ωB97M-V/SMD//B3LYP-D4 gives aqueous-phase scission of the silicon–germanium bond in SiHF2-GeH3 (a molecular model for SiGe) by the F⁻ ion (3 further explicit waters, etchant at 1 mol/L, associative path) (remark: this method missed its lab check; ωB97M-V's barriers for Ge and SiGe are far above those from measured etch rates) a log10 of the second-order Eyring rate constant per bond in L mol⁻¹ s⁻¹ (25 °C, dilute limit) of 7.7.